Computed values

HfO<sub>2</sub>:Al (Pca2₁, 12.5% cation-site substitution, 3.12% of O sites vacant for charge balance), stress-free, one quasi-random Hf28Al4O62 cell / r2SCAN+rVV10 (remark: not checked against measurements; a more distorted form of the stress-free polar phase is lower; uncertain, as one strain is very soft) / Hill bulk modulus 167 GPa / Hill shear modulus 87 GPa
PdCd in P4/mmm, r2SCAN structure / LAK + Boltzmann transport with a constant mean free path (remark: the same calculation in r2SCAN missed its lab check; the mean Hall coefficient's sign depends on the scattering that is assumed) / ordinary weak-field Hall coefficient at 295 K (negative if electron-like) (field along a) -0.531 ×10⁻¹⁰ m³/C / ordinary weak-field Hall coefficient at 295 K (negative if electron-like) (field along c) 0.563 ×10⁻¹⁰ m³/C / ordinary weak-field Hall coefficient at 295 K (negative if electron-like) (averaged over directions) -0.166 ×10⁻¹⁰ m³/C
zinc-blende ZnS(110), with one H2S for each top Zn, a third of them split into SH and H / r2SCAN ΔSCF on r2SCAN+rVV10 geometries (remark: its lab check passed, but had no case like this; the surface is metastable, as it has a lower form; its calibration, in a metal, may not carry over) / core-level Zn 2p3/2 binding energy (interior line, about 6 Å deep, from the vacuum level, calibrated to one measured line) 1026.57 eV
H<sub>2</sub>O* → OH* + H* on Rh(111) already carrying 7.0 × 10¹⁴ Cl adatoms/cm², 1.01 nm² cell / rev-vdW-DF2 (remark: this method missed its lab check on clean surfaces' barriers) / activation barrier from the adsorbed reactant 1.50 eV / reverse activation barrier from the separately adsorbed products 0.51 eV / energy of the transition state relative to the gas-phase reactant 0.87 eV / energy of the transition state less that on the clean surface, both relative to the gas 0.46 eV
gas-phase reaction HfCp2Cl2 + Si(NH2)3 → HfCp2Cl + SiCl(NH2)3, second reactant: a molecular model of a K centre, which is a threefold Si with an unpaired electron; surface modeled: silicon nitride / ωB97X-D3(BJ) / activation entropy at 298 K and 1 bar (from separated reactants, doublet path) -184.2 J/(mol K) / zero-point contribution to the activation enthalpy (from separated reactants, doublet path) 2.4 kJ/mol
[Ru(NH<sub>3</sub>)<sub>2</sub>(OH)(H<sub>2</sub>O)<sub>3</sub>]²⁺(aq), octahedral, doublet / B3LYP-D4/C-PCM with no outer waters / shortest bond length from Ru to ammonia 2.072 Å / longest bond length from Ru to ammonia 2.080 Å / bond length from Ru to hydroxide 1.923 Å / shortest bond length from Ru to water 2.123 Å / longest bond length from Ru to water 2.157 Å
InGaZnO<sub>4</sub> in a low-density amorphous state at 5.53 g/cm³, H atom (neighbours Ga at 1.72 Å (which has 3 O), Zn at 1.79 Å (3 O); nearest O at 2.72 and 2.74 Å) at an O vacancy holding one H (charge -1; as H on metal; the missing O was bonded to 2 In, 1 Ga and 1 Zn; nearest metals Zn at 1.9 Å, Ga at 2.0 Å, In at 2.6 Å, In at 2.8 Å and Ga at 3.2 Å) / HSE06 on r2SCAN geometries (remark: such values missed their lab check, which had only other elements; a learned potential made the glass; metals trap two of the electrons, and in HSE06 such forms are almost never as stable as charge +1) / quadrupole coupling C_Q of ²H 0.074 MHz / field-gradient asymmetry η 0.06
gas-phase dissociative electron attachment e⁻ + BMe(NEt2) → BMe + NEt2⁻ / CCSD(T)//ωB97X-D3(BJ) (remark: not checked against measurements) / thermochemical threshold energy at 0 K 3.29 eV
the gas-phase dissociative electron attachment e⁻ + IrCp → Ir + Cp⁻ / r2SCAN-D4//ωB97X-D3(BJ) (remark: not checked against measurements; includes a large, rough spin-orbit shift) / thermochemical threshold energy at 0 K 1.35 eV
N on O's site with added H near the interface of amorphous SiO2 on amorphous InGaZnO4 (model 2), 1.8 Å into the amorphous SiO2 from interface 1 / HISS (remark: one site in one model; the passivant doesn't stay bonded at the defect; not checked against measurements) / binding energy (positive if bound) relative to a free H atom (charge +2 before and after) 4.42 eV / binding energy (positive if bound) relative to a free H atom (charge +1 before and after) 4.39 eV / binding energy (positive if bound) relative to a free H atom (Fermi level at the VBM of amorphous InGaZnO4) 5.49 eV
NH<sub>2</sub>/NH-terminated amorphous Si<sub>3</sub>N<sub>4</sub> (4.3 NH<sub>2</sub>/nm², 4.3 NH/nm²), reaction [C2H3O2]* + Mo(MeCp)(CO)2(NO) → [C2H3O2]Mo(MeCp)(CO)(NO)* + CO (Mo(MeCp)(CO)2(NO) = dicarbonyl(methylcyclopentadienyl)(nitrosyl)molybdenum) at a full inhibitor layer of acetic acid (bound by AcOH + NH2* → C2H3O2* + NH3; 4.3 per nm²), less one molecule per cell,, 1.16 nm² cell / r2SCAN+rVV10 (remark: not checked against measurements; its edge-sharing tetrahedra may be unusually reactive; one patch of a glass that a learned potential made; the slab has a lower form) / transition-state energy (relative to the separated reactants) 0.81 eV / activation barrier (from the adsorbed state) 1.67 eV / reaction energy (from the separated reactants to the adsorbed products) 0.47 eV / reaction energy (from the separated reactants to the separated products) 0.77 eV
alpha-Al<sub>2</sub>O<sub>3</sub>, bromine substitutional on oxygen, net spin 1 μB at charge +2 and 0 μB at charge +1, in a metastable form at charge +2 / HSE06 (remark: one charge is never the lowest (negative U)) / transition level above valence band (+2/+1) 0.25 eV / transition level below conduction band (+2/+1) 7.86 eV
clean monoclinic WO<sub>3</sub>(001) substrate after HfBr<sub>4</sub> adsorption, coverage 0.92 per nm², intact / r2SCAN+rVV10 (remark: not checked against measurements) / adsorption energy (negative if bound) -1.67 eV
N<sub>2</sub>* dissociation into 2 N* on the Ni/Si-terminated NiSi(111) surface / r2SCAN+rVV10//rev-vdW-DF2 (remark: not checked against measurements) / reaction energy (each species adsorbed separately) -1.26 eV
Rh_4 cluster on the clean W-terminated WC(0001) surface, unreacted with the surface / r2SCAN+rVV10 (remark: this method missed its lab check; a larger cell may hold a lower, longer shape) / energy of the heaped or upright form less the flat-lying form 3.11 eV
gaseous IrH(CO)4, name: tetracarbonylhydridoiridium / ωB97M-V without VV10//ωB97X-D3(BJ) / dipole moment 0.76 D
amorphous 3:1:2 indium-gallium-zinc oxide, Zn atom (bonded to 4 O; 3.55 Å from the defect) at an O vacancy (charge 0; the missing O was bonded to 3 In and 1 Zn; nearest metals Zn at 1.5 Å, In at 2.0 Å, In at 2.4 Å, In at 2.7 Å and In at 3.4 Å) / r²SCAN (remark: such values missed their lab check; a learned potential made the glass; includes a lasting rearrangement of the glass) / quadrupole coupling C_Q of ⁶⁷Zn -30.1 MHz / field-gradient asymmetry η 0.80
HBr adsorbate on clean α-quartz SiO<sub>2</sub>(0001), siloxane-terminated, coverage 0.70 per nm², intact / r2SCAN+rVV10 (remark: not checked against measurements) / adsorption energy (negative if bound) -0.21 eV
hafnium silicide HfSi<sub>2</sub> in Cmcm, carbon substitutional on silicon, the 4c Si site whose nearest neighbor is Si at 2.58 Å / r²SCAN / relaxation volume (216-site supercell) -4.3 Å³ / distance from the defect atom to the nearest Si atom 2.06 Å / displacement of the C defect atom from the center of its site 0.54 Å / Bader charge of the C defect atom -1.76 e
reaction Pt(CH3)2(cod)* → Pt(cyclo[CH2CH2CHCHCH2CHCHCH])(CH3)2* + H* on Si-terminated PtSi(011) (axes b < a < c), cod: 1,5-cyclooctadiene / harmonic transition-state theory on rev-vdW-DF2 (remark: this method missed its lab check on barriers; it probably has a faster way to split) / log10 of the forward rate constant in s⁻¹ (200 °C) 0.4 / log10 of the forward rate constant in s⁻¹ (300 °C) 2.6 / log10 of the forward rate constant in s⁻¹ (400 °C) 4.2 / log10 of the backward rate constant in s⁻¹ (300 °C, per site at unit coverages) -1.9 / log10 of the reaction probability per collision from the gas (300 °C) 0.0
SiBr<sub>2</sub>I<sub>2</sub> on Si-terminated Mo<sub>3</sub>Si(110) / rev-vdW-DF2 / shortest bond from adsorbate Si to surface Si 2.44 Å / shortest bond from adsorbate Br to surface Mo 2.67 Å / shortest bond from adsorbate I to surface Mo 2.85 Å / longest Br-Si bond length within the adsorbate 2.52 Å / longest Si-I bond length within the adsorbate 2.81 Å
interstitial O in a stack of amorphous ZrO<sub>2</sub> sandwiched between TiN(001) electrodes, 2.0 Å from the electrode's outer plane at interface 2, 8.6×10¹³ per cm² / HSE06 (remark: one site in one model; the defect moves or rebonds away from this site) / number of Bader electrons that the electrode gains from the defect -0.13 / Bader charge of the O atom -1.36 e
4H-SiC:N (P63mc, [N] = 3.0×10²¹ cm⁻³, 6.25% of C sites), periodic array of neutral dopants, site beside 4 Si (quasi-cubic), at the undoped r2SCAN lattice, a competing form, moved to the site beside 4 Si (hexagonal), site symmetry 3m / r²SCAN (remark: not checked against measurements) / energy relative to the preferred form with site symmetry 3m 0.05 eV / mean nearest-neighbor distance of N 1.922 Å / shortest nearest-neighbor distance of N 1.908 Å / longest nearest-neighbor distance of N 1.927 Å / displacement of N from the lattice site 0.00 Å
electron-impact ion-pair formation from gas-phase IrCl(NH₂) giving Ir(NH₂)⁺ and Cl⁻ / ωB97M-V//ωB97X-D3(BJ) (remark: not checked against measurements; a ground state's spin is unsure) / thermochemical threshold energy at 0 K 8.32 eV
TiN(001)/amorphous Ta<sub>2</sub>O<sub>5</sub>/TiN(001), mean line of the regular Ti atoms inside the electrode in a stack / PBEsol ΔSCF on r2SCAN geometries (remark: one small model of the interface) / core-level Ti 2p3/2 binding energy (from the Fermi level, calibrated to one measured line) 455.56 eV
a shorted capacitor of wurtzite AlN (0001) between Pt(111) electrodes, 10 cation planes thick, fcc Pt strained to fit the film, abrupt single-domain model / r2SCAN+rVV10 (remark: this method missed its lab check; an electrode reconstructed; includes any change in the interface's bonding) / change in the electron barrier on polarization switching (pointing away from the electrode minus toward it) -0.04 eV / change in the electron barrier on polarization switching (pointing away from the electrode minus toward it, scaled to a thick film) -0.04 eV / effective screening length -0.001 Å
gas-phase reaction SiH3(NEt2) → SiH(NEt2) + H2 / transition-state theory on CCSD(T)//PBE0-D3(BJ) (remark: not checked against measurements) / log10 of the high-pressure rate constant in s⁻¹ (200 °C) -15.0 / log10 of the high-pressure rate constant in s⁻¹ (300 °C) -10.0 / log10 of the high-pressure rate constant in s⁻¹ (400 °C) -6.5
planar-constrained hexagonal h-ZnO with 25% of the cations replaced by Mg, stress-free, one quasi-random Zn36Mg12O48 cell / r2SCAN+rVV10 (remark: not checked against measurements) / lattice constant a 3.434 Å / lattice constant c 4.359 Å
an O vacancy holding one H in amorphous In-Zn oxide (In:Zn = 1:3), mean over sites / HSE06 (relaxed in HSE06) (remark: a learned potential made the glass; not checked against measurements; leaves out levels buried in the valence band, so may be too shallow; some of its traps are shallow in r2SCAN, and may ionise in a larger cell) / filled Kohn-Sham defect level relative to the conduction band minimum (charge -1) -0.61 eV
clean W(110) surface, reaction MoF6 → MoF4* + F* + F* (in which further bonds part too), 1.13 nm² cell / optB88-vdW//r2SCAN+rVV10 (remark: r2SCAN+rVV10 missed its lab check on barriers; a higher saddle may lie on the way; a structure isn't fully relaxed; its electronic state is in doubt; other bonds change too; the saddle may be that of another motion) / activation barrier (from the adsorbed state) 0.05 eV / transition-state energy (relative to the separated reactants) -2.71 eV
AuAl<sub>2</sub> intermetallic in Fm-3m, interstitial gold / RPBE (remark: not checked against measurements) / effective formation energy (stoichiometric crystal at 300 °C) 1.30 eV
Cl at the coincidence interface of Rh(111) with Si-terminated 3C-SiC(111), most stable interstitial site, one solute atom per 0.75 nm², matched at 4:3 surface cells, rotated by 30°, SiC strained by 0.7% and 0.7% / r²SCAN (remark: not checked against measurements; an idealized interface, with no sites tried inside the SiC) / segregation energy from a substitutional site in bulk Rh (negative if bound) 0.83 eV